Simulation summary

Calculations on cubic AuPd₄Se₈ (No. 216) with r²SCAN yield a single-crystal elastic constant C11 of 69.4 GPa, a single-crystal elastic constant C12 of 53.6 GPa and a single-crystal elastic constant C44 of 24.4 GPa.
Calculations on Sr16Mn8O29 (P1) with r2SCAN+U yield a single-crystal elastic constant C45 of 4.0 GPa, a single-crystal elastic constant C46 of -0.2 GPa and a single-crystal elastic constant C56 of 0.6 GPa.
With r²SCAN, we obtain for orthorhombic B₂Fe₅Hf (No. 71) a single-crystal elastic constant C11 of 289 GPa, a single-crystal elastic constant C12 of 140 GPa, a single-crystal elastic constant C13 of 195 GPa, a single-crystal elastic constant C22 of 381 GPa, a single-crystal elastic constant C23 of 100 GPa and a single-crystal elastic constant C33 of 325 GPa.
With r²SCAN, we obtain for orthorhombic Ba₂CaPt₂ (No. 71) (remark: elastically unstable) a single-crystal elastic constant C11 of 70.4 GPa, a single-crystal elastic constant C12 of 37.8 GPa, a single-crystal elastic constant C13 of 28.4 GPa, a single-crystal elastic constant C22 of 74.9 GPa, a single-crystal elastic constant C23 of 11.5 GPa and a single-crystal elastic constant C33 of 37.6 GPa.
Calculations on K2CrO4 (Pnma) with r²SCAN (remark: elastically unstable) yield a single-crystal elastic constant C44 of -0.7 GPa, a single-crystal elastic constant C55 of 18.5 GPa and a single-crystal elastic constant C66 of 15.7 GPa.
With r²SCAN, we obtain for SrPdAs2 (Cmcm) a single-crystal elastic constant C44 of 22.0 GPa, a single-crystal elastic constant C55 of 17.7 GPa and a single-crystal elastic constant C66 of 37.5 GPa.
With r2SCAN+rVV10, we obtain for monoclinic AsBa₆NP₂ (No. 14) a single-crystal elastic constant C11 of 47.1 GPa, a single-crystal elastic constant C12 of 30.1 GPa, a single-crystal elastic constant C13 of 25.8 GPa, a single-crystal elastic constant C22 of 66.9 GPa, a single-crystal elastic constant C23 of 24.5 GPa and a single-crystal elastic constant C33 of 42.0 GPa.
With r²SCAN, we obtain for monoclinic Ba₅Ge₂N₆ (No. 15) a single-crystal elastic constant C11 of 122 GPa, a single-crystal elastic constant C12 of 50.2 GPa, a single-crystal elastic constant C13 of 52.0 GPa, a single-crystal elastic constant C22 of 74.1 GPa, a single-crystal elastic constant C23 of 62.0 GPa and a single-crystal elastic constant C33 of 116 GPa.
Calculations on BeS (P42/mnm) with r²SCAN yield a single-crystal elastic constant C11 of 136 GPa, a single-crystal elastic constant C12 of 67.0 GPa, a single-crystal elastic constant C13 of 51.8 GPa, a single-crystal elastic constant C33 of 201 GPa, a single-crystal elastic constant C44 of 57.3 GPa and a single-crystal elastic constant C66 of 39.8 GPa.
With r2SCAN+U, we obtain for monoclinic Ba₂CuF₁₄Fe₂Zn (No. 15) a single-crystal elastic constant C44 of 19.2 GPa, a single-crystal elastic constant C55 of 25.8 GPa, a single-crystal elastic constant C66 of 17.0 GPa, a single-crystal elastic constant C15 of -3.1 GPa, a single-crystal elastic constant C25 of 0.1 GPa and a single-crystal elastic constant C35 of 8.4 GPa.
Calculations on orthorhombic AlInSr (No. 46) with r²SCAN yield a single-crystal elastic constant C44 of 32.1 GPa, a single-crystal elastic constant C55 of 31.5 GPa and a single-crystal elastic constant C66 of 38.7 GPa.
Calculations on MgCuP (Pnma) with r²SCAN yield a single-crystal elastic constant C11 of 197 GPa, a single-crystal elastic constant C12 of 41.6 GPa, a single-crystal elastic constant C13 of 55.7 GPa, a single-crystal elastic constant C22 of 192 GPa, a single-crystal elastic constant C23 of 73.2 GPa and a single-crystal elastic constant C33 of 181 GPa.
With r²SCAN, we obtain for orthorhombic IrScZn (No. 63) a single-crystal elastic constant C11 of 248 GPa, a single-crystal elastic constant C12 of 114 GPa, a single-crystal elastic constant C13 of 127 GPa, a single-crystal elastic constant C22 of 186 GPa, a single-crystal elastic constant C23 of 102 GPa and a single-crystal elastic constant C33 of 192 GPa.
With r²SCAN, we obtain for triclinic Ca₂Cu₂GaLaO₇ (No. 1) a single-crystal elastic constant C44 of 49.4 GPa, a single-crystal elastic constant C55 of 47.1 GPa, a single-crystal elastic constant C66 of 62.2 GPa, a single-crystal elastic constant C14 of -1.6 GPa, a single-crystal elastic constant C15 of 2.6 GPa and a single-crystal elastic constant C16 of 1.1 GPa.
With r2SCAN+rVV10, we obtain for Lu2MnSe4 (Fd-3m) a single-crystal elastic constant C11 of 83.1 GPa, a single-crystal elastic constant C12 of 52.7 GPa and a single-crystal elastic constant C44 of 28.9 GPa.
With r2SCAN+rVV10, we obtain for orthorhombic Ag₃S₂Se₂V (No. 35) a single-crystal elastic constant C44 of 5.2 GPa, a single-crystal elastic constant C55 of 4.2 GPa and a single-crystal elastic constant C66 of 17.5 GPa.
With r²SCAN, we obtain for tetragonal BaInY (No. 129) a single-crystal elastic constant C11 of 55.2 GPa, a single-crystal elastic constant C12 of 7.0 GPa, a single-crystal elastic constant C13 of 23.1 GPa, a single-crystal elastic constant C33 of 49.4 GPa, a single-crystal elastic constant C44 of 11.6 GPa and a single-crystal elastic constant C66 of 24.1 GPa.
Calculations on Ta3Mo2Rh (Cmmm) with r²SCAN yield a single-crystal elastic constant C44 of 87.4 GPa, a single-crystal elastic constant C55 of 91.8 GPa and a single-crystal elastic constant C66 of 158 GPa.
Calculations on BaCaCrF7 (P2/c) with r2SCAN+U yield a single-crystal elastic constant C44 of 23.0 GPa, a single-crystal elastic constant C55 of 23.0 GPa, a single-crystal elastic constant C66 of 37.0 GPa, a single-crystal elastic constant C15 of -3.2 GPa, a single-crystal elastic constant C25 of 6.1 GPa and a single-crystal elastic constant C35 of -3.4 GPa.
With r²SCAN, we obtain for monoclinic BaPt₂Si₂ (No. 15) a single-crystal elastic constant C11 of 147 GPa, a single-crystal elastic constant C12 of 88.5 GPa, a single-crystal elastic constant C13 of 78.6 GPa, a single-crystal elastic constant C22 of 138 GPa, a single-crystal elastic constant C23 of 110 GPa and a single-crystal elastic constant C33 of 183 GPa.
With r2SCAN+rVV10, we obtain for monoclinic Ga₂SSeTe (No. 9) a single-crystal elastic constant C44 of 19.1 GPa, a single-crystal elastic constant C55 of 18.9 GPa, a single-crystal elastic constant C66 of 19.3 GPa, a single-crystal elastic constant C15 of -3.0 GPa, a single-crystal elastic constant C25 of 0.1 GPa and a single-crystal elastic constant C35 of -3.9 GPa.
With r²SCAN, we obtain for monoclinic Mg₂PdSr₂ (No. 15) a single-crystal elastic constant C46 of 2.5 GPa.
Calculations on Zr5N6 (C2/m) with r²SCAN yield a single-crystal elastic constant C11 of 411 GPa, a single-crystal elastic constant C12 of 124 GPa, a single-crystal elastic constant C13 of 120 GPa, a single-crystal elastic constant C22 of 421 GPa, a single-crystal elastic constant C23 of 123 GPa and a single-crystal elastic constant C33 of 407 GPa.
With r²SCAN, we obtain for tetragonal CuLa₂Pd₄Si₃ (No. 115) a single-crystal elastic constant C11 of 190 GPa, a single-crystal elastic constant C12 of 71.2 GPa, a single-crystal elastic constant C13 of 111 GPa, a single-crystal elastic constant C33 of 174 GPa, a single-crystal elastic constant C44 of 43.2 GPa and a single-crystal elastic constant C66 of 16.3 GPa.
With r²SCAN, we obtain for KZr2F8 (C2/m) a single-crystal elastic constant C46 of -11.9 GPa.
Calculations on Y3CuZn3 (C2/m) with r²SCAN yield a single-crystal elastic constant C11 of 94.4 GPa, a single-crystal elastic constant C12 of 59.6 GPa, a single-crystal elastic constant C13 of 45.2 GPa, a single-crystal elastic constant C22 of 108 GPa, a single-crystal elastic constant C23 of 50.3 GPa and a single-crystal elastic constant C33 of 117 GPa.
Calculations on BaLa3Ru (Pmmm) with r²SCAN yield a single-crystal elastic constant C11 of 45.1 GPa, a single-crystal elastic constant C12 of 19.1 GPa, a single-crystal elastic constant C13 of 9.4 GPa, a single-crystal elastic constant C22 of 51.4 GPa, a single-crystal elastic constant C23 of 10.3 GPa and a single-crystal elastic constant C33 of 25.4 GPa.
With r²SCAN, we obtain for monoclinic BaGa₂Ni₄Y₂ (No. 12) a single-crystal elastic constant C11 of 108 GPa, a single-crystal elastic constant C12 of 55.8 GPa, a single-crystal elastic constant C13 of 58.0 GPa, a single-crystal elastic constant C22 of 153 GPa, a single-crystal elastic constant C23 of 70.7 GPa and a single-crystal elastic constant C33 of 131 GPa.
With r²SCAN, we obtain for Na2PtO2 (Immm) a single-crystal elastic constant C44 of 10.7 GPa, a single-crystal elastic constant C55 of 39.2 GPa and a single-crystal elastic constant C66 of 15.9 GPa.
Calculations on orthorhombic Al₄CoFeY₂ (No. 38) with r²SCAN yield a single-crystal elastic constant C11 of 149 GPa, a single-crystal elastic constant C12 of 86.0 GPa, a single-crystal elastic constant C13 of 51.7 GPa, a single-crystal elastic constant C22 of 156 GPa, a single-crystal elastic constant C23 of 56.8 GPa and a single-crystal elastic constant C33 of 123 GPa.
Calculations on monoclinic AgAl₂Ba₂ (No. 15) with r²SCAN yield a single-crystal elastic constant C46 of 2.0 GPa.
Calculations on monoclinic In₃SnSr₂ (No. 8) with r²SCAN yield a single-crystal elastic constant C11 of 74.0 GPa, a single-crystal elastic constant C12 of 25.7 GPa, a single-crystal elastic constant C13 of 17.5 GPa, a single-crystal elastic constant C22 of 65.7 GPa, a single-crystal elastic constant C23 of 34.7 GPa and a single-crystal elastic constant C33 of 57.9 GPa.